DFT results

[r2SCAN meta-GGA] Hf3TiFe8 (R3m, No. 160): bulk modulus B = 152 GPa
[r2SCAN+rVV10] GaGeBr (Cmcm, No. 63): bulk modulus B = 27 GPa